{"compound": "HAsO2 (metaarsenous acid)", "space_group": "P21", "method": "r2SCAN+D4", "magnetization M [μB/atom]": 0.00}
{"compound": "I-copper tungsten sulfide", "space_group": "I-42m", "method": "r2SCAN+rVV10", "magnetization M [μB/atom]": 0.00}
{"compound": "Ta3C2S2", "space_group": "P-3m1", "method": "r2SCAN", "magnetization M [μB/atom]": 0.00}
{"compound": "BaMg2BiSb", "space_group": "Cmcm", "method": "r2SCAN", "magnetization M [μB/atom]": 0.00}
{"compound": "PbSeO3", "space_group": "P21/m", "method": "r2SCAN+rVV10", "magnetization M [μB/atom]": 0.00}
{"compound": "Ar2Hg", "space_group": "P-3m1", "method": "r2SCAN+D4", "magnetization M [μB/atom]": 0.00}
{"compound": "BaTeI", "space_group": "P4/nmm", "method": "r2SCAN+rVV10", "magnetization M [μB/atom]": 0.00}
{"compound": "TiLiCsSe3", "space_group": "Cmc21", "method": "r2SCAN+rVV10", "magnetization M [μB/atom]": 0.00}
{"compound": "ZnBe3Ti2", "space_group": "R-3m", "method": "r2SCAN", "magnetization M [μB/atom]": 0.42}
{"compound": "AuLi5N2", "space_group": "P-3m1", "method": "r2SCAN", "magnetization M [μB/atom]": 0.00}
{"compound": "Zn2Pd3Sr", "space_group": "P6/mmm", "method": "PBEsol", "magnetization M [μB/atom]": 0.00}
{"compound": "Au2Ca", "space_group": "Imma", "method": "r2SCAN", "magnetization M [μB/atom]": 0.00}
{"compound": "Zr2Hf6N", "space_group": "P-3m1", "method": "r2SCAN", "magnetization M [μB/atom]": 0.00}
{"compound": "SnZnMg", "space_group": "F-43m", "method": "PBE", "magnetization M [μB/atom]": 0.00}
{"compound": "V2B2C", "space_group": "R-3m", "method": "r2SCAN", "magnetization M [μB/atom]": 0.00}
{"compound": "Zn4CaO5", "space_group": "I-4", "method": "HSE06", "magnetization M [μB/atom]": 0.00}
{"compound": "ZnScH", "space_group": "P4/mmm", "method": "r2SCAN", "magnetization M [μB/atom]": 0.00}
{"compound": "NbO2F", "space_group": "Imma", "method": "r2SCAN", "magnetization M [μB/atom]": 0.00}
{"compound": "RbBa4Zn2Al3Bi", "space_group": "P-6m2", "method": "r2SCAN", "magnetization M [μB/atom]": 0.00}
{"compound": "SrSb2", "space_group": "P21/m", "method": "r2SCAN+rVV10", "magnetization M [μB/atom]": 0.00}
{"compound": "Zn2Ir3Ge", "space_group": "P-62m", "method": "r2SCAN", "magnetization M [μB/atom]": 0.00}
{"compound": "CaAlSiN3", "space_group": "Cc", "method": "r2SCAN", "magnetization M [μB/atom]": 0.00}
{"compound": "RuMg2Ge", "space_group": "F-43m", "method": "r2SCAN", "magnetization M [μB/atom]": 0.00}
{"compound": "SnBiTe", "space_group": "P3m1", "method": "r2SCAN+rVV10", "magnetization M [μB/atom]": 0.00}